r2SCAN run on Ag (Fm-3m), F trapped at a vacancy, F next to 12 Ag, including the vacancy's formation, F taken from HF with release of H2 (remark: not checked against measurements; it has a very soft mode at the vacancy, so its vibrations are rough) finished: solution energy E_sol including zero-point energy = 0.99 eV
r2SCAN run on cubic Ir (Fm-3m, cubic), Na_Ir defect (remark: not checked against measurements) finished: E_sol(Na) vs. bulk Na = 1.44 eV
r2SCAN+rVV10 on r2SCAN geometries run on one Zn atom inserted into a silicon-rich a-SiN:H network containing 13% hydrogen, charge state 0, ground-state site in each structural model, averaged over models (remark: not checked against measurements; the glass is a bond-switching model) finished: insertion energy relative to bulk Zn = 0.81 eV, E_sol (ref. free Zn atom) = -0.88 eV
r2SCAN+rVV10 run on amorphous SiOCN with 11% H (modelled as Si40O40N18C10H14), one HF molecule, at one cell's lowest site, centred 2.15 Å from the nearest atom of the undisturbed glass, closest contact H to O 1.58 Å (remark: not checked against measurements; the glass is a bond-switching model; for the intact gas, which may also react with the glass) finished: solution energy (relative to the free gas, negative if bound) = -0.66 eV, zero-point energy correction to the solution energy = 0.08 eV
r2SCAN run on CuAl2 (I4/mcm), Cr on Cu's site (remark: not checked against measurements) finished: dissolution energy of Cr with elemental bulk Cr and Cu as reference states = 1.02 eV
PBEsol on r2SCAN geometries run on orthorhombic TiSi2 (Fddd, orthorhombic), Pt_Ti defect (remark: not checked against measurements) finished: dissolution energy of Pt with elemental bulk Pt and Ti as reference states = 1.20 eV
r2SCAN run on cubic Nb (Im-3m, cubic), O_i defect, ground-state site, O–Nb coordination number 6, oxygen uptake from H2O with H2 evolution (remark: this method missed its lab check on heats of solution) finished: heat of solution without zero-point correction = -1.85 eV, solution energy E_sol including zero-point energy = -2.07 eV
DD-PBE0 on r2SCAN geometries run on an extra Bi atom in amorphous Si3N4, charge +2, Fermi level at mid-gap, mean over cells' lowest sites (remark: not checked against measurements; a learned potential made the glass; the guest binds to a flaw of the glass in some cells) finished: E_sol (ref. free Bi atom) = 1.72 eV
PBE0-D3(BJ) on r2SCAN+rVV10 geometries run on amorphous hydrogenated silicon carbonitride (a-SiCN:H) containing 21 at.% hydrogen (Si46N32C26H28 model), one H2O molecule, lowest-energy interstitial site of one cell, centre 1.9 Å from the nearest pristine host atom, shortest nonbonded contact H···H 1.59 Å (remark: not checked against measurements; the glass is a bond-switching model; for the intact gas, which may also react with the glass) finished: solution energy (relative to the free gas, negative if bound) = -0.56 eV
PBEsol on r2SCAN geometries run on Al interstitial in a-Al2SiO5, q = +3, midgap Fermi level, mean over the most stable site in each supercell (remark: not checked against measurements; a learned potential made the glass) finished: insertion energy relative to bulk Al = -1.11 eV, E_sol (ref. free Al atom) = -4.92 eV
r2SCAN+rVV10 run on organosilicate glass (SiCOH) with CH3/Si = 1 (Si22C22O33H66 model), one Xe atom, guest in the most stable position of one cell, its centre 2.68 Å from the nearest atom of the empty glass, nearest guest–host pair Xe–H at 3.07 Å (remark: not checked against measurements; the glass is a bond-switching model) finished: solution energy (relative to the free gas, negative if bound) = -0.28 eV, zero-point energy correction to the solution energy = 0.01 eV
r2SCAN+rVV10 run on CH2-bridged OSG (SiCOH) with CH2 at 25% of the bridging sites (modeled as Si32C16O48H32), one CH4 molecule, lowest-energy interstitial site of one cell, centre 2.81 Å from the nearest pristine host atom, shortest nonbonded contact H···H 2.49 Å (remark: not checked against measurements; the glass is a bond-switching model) finished: solution energy (relative to the free gas, negative if bound) = -0.29 eV, zero-point energy correction to the solution energy = 0.03 eV